DFT results

Within HSE06 on r²SCAN+rVV10 geometries, polar orthorhombic (Pca21) Hf0.25Zr0.75O2 with Al on 6.25% of the cation sites and compensating vacancies on 1.56% of the O sites (stress-free, one quasi-random Zr23Hf7Al2O63 cell, uniform polarization reversal with oxygen crossing the cation planes, through Pbcm) is found to have a calculated band-gap energy (at the transition state) of 4.92 eV.
Within rev-vdW-DF2, a bilayer of GaSe-type Ga2SSe (Se-Ga-Ga-S from the bottom) on GaS in AbbA BaaB stacking (site order bottom to top, uppercase = anion, coherently strained layers) (remark: not checked against measurements) is found to have a calculated band-gap energy of 1.75 eV.
Within HSE06 on r²SCAN+rVV10 geometries, zinc blende AlN with Li on 4.17% of the cation sites and Ta on 4.17% of the cation sites (stress-free, one quasi-random Al44Li2Ta2N48 cell) (remark: this method missed its lab check) is found to have a calculated band-gap energy (counting any defect levels) of 1.88 eV.
Within HSE06 on r²SCAN+rVV10 geometries, the polar Pca2₁ phase of HfO2 doped with C on 3.12% of anion sites and compensated by vacancies on 3.12% of O sites (no external stress, supercell composition Hf32C2O60) (remark: not checked against measurements) is found to have a calculated band-gap energy (counting any defect levels) of 1.72 eV.
lanthanum-doped monoclinic Hf0.5Zr0.5O2, S.G. P21/c, 6.25% cation-site doping, O-site vacancies 1.56% compensating and 1.56% uncompensated (relaxed lattice parameters and positions (zero stress), one Hf15Zr15La2O62 SQS, no configurational averaging) was studied in HSE06 on r²SCAN+rVV10 geometries (remark: not checked against measurements), where its calculated band-gap energy (counting any defect levels) equals 1.13 eV.
Within DFT (PBEsol), Hf0.5Zr0.5O2 in the tetragonal P42/nmc phase with 3.12% anion-site N substitution and compensating vacancies on 1.56% of the O sites (film constrained in plane to the (111) net of the polar phase, biaxially strained by -2%, own lowest-energy orientation, alloy modeled by one Hf16Zr16O61N2 SQS) (remark: not checked against measurements) is found to have a calculated band-gap energy (counting any defect levels) of 3.69 eV.
Within HSE06 on r²SCAN+rVV10 geometries, zinc blende GaN with Be on 16.7% of the cation sites and Zr on 16.7% of the cation sites (stress-free, one quasi-random Ga32Be8Zr8N48 cell) (remark: this method missed its lab check) is found to have a calculated band-gap energy (counting any defect levels) of 3.42 eV.
Within HSE06 on r²SCAN+rVV10 geometries, polar orthorhombic (Pca21) HfO2 with uncompensated vacancies on 3.12% of the O sites ((001) film at +2% biaxial strain, Hf32O62 cell, lowest unconstrained path found for polarization reversal in 32 formula units) (remark: the saddle is unconfirmed) is found to have a calculated band-gap energy (at the transition state) of 2.13 eV.
Within HSE06 on r²SCAN+rVV10 geometries, monoclinic ZrO2 of space group P21/c doped with Al at a 3.12% cation-site fraction and H at a 1.56% anion-site fraction (relaxed lattice parameters and positions (zero stress), one Zr31AlO63H SQS, no configurational averaging) (remark: not checked against measurements) is found to have a calculated band-gap energy (counting any defect levels) of 5.09 eV.
Within DFT-LDA, ZrO2:Y,W (12.5 and 6.25 cat%, respectively) in the monoclinic P21/c phase (relaxed lattice parameters and positions (zero stress), one Zr26Y4W2O64 SQS, no configurational averaging) (remark: not checked against measurements) is found to have a calculated band-gap energy (counting any defect levels) of 2.49 eV.
Within HSE06 on r²SCAN+rVV10 geometries, a bilayer of MoSiGeN4 (N-Si-N-Mo-N-Ge-N from the bottom) on WSi2N4 in AbBcBbA CbBaBbC stacking (site order bottom to top, uppercase = anion, coherently strained layers) (remark: not checked against measurements) is found to have a calculated band-gap energy of 1.83 eV.
Be-Hf codoped zincblende GaN with 12.5% and 12.5% of the cations replaced, respectively (relaxed lattice parameters and positions (zero stress), one Ga36Be6Hf6N48 SQS, no configurational averaging) was studied in r2SCAN meta-GGA (remark: the same calculation in HSE06 missed its lab check), where its calculated band-gap energy (counting any defect levels) equals 2.49 eV.
the antipolar Pbca phase of ZrO2 with Sr and Mo substituted on 6.25% and 6.25% of the cation sites, respectively (relaxed lattice parameters and positions (zero stress), one Zr28Sr2Mo2O64 SQS, no configurational averaging) was studied in HSE06 on r²SCAN+rVV10 geometries (remark: not checked against measurements), where its calculated band-gap energy (counting any defect levels) equals 3.10 eV.
Within r²SCAN+rVV10, a parallel bilayer of CdCl2 on ZrSe2 in AbC AbC stacking (sites lettered from the bottom, anions in capitals, strained to a common lattice) (remark: not checked against measurements) is found to have a calculated band-gap energy of 0.86 eV.
Mg-Mo co-doped wurtzite GaN with 37.5% Mg and 12.5% Mo on the cation sites (relaxed lattice parameters and positions (zero stress), one Ga24Mg18Mo6N48 SQS, no configurational averaging) was studied in r²SCAN+rVV10 (remark: the same calculation in HSE06 missed its lab check), where its calculated band-gap energy (counting any defect levels) equals 0.06 eV.
Zr-doped wurtzite AlN with Zr on 6.25% of cation sites and charge-compensating vacancies on 2.08% of cation sites ((0001)-oriented film at +3% biaxial strain, single Al44Zr3N48 special quasirandom structure, lowest unconstrained polarization-switching path found for 48 formula units) was studied in HSE06 on r²SCAN+rVV10 geometries, where its calculated band-gap energy (at the transition state) equals 3.75 eV.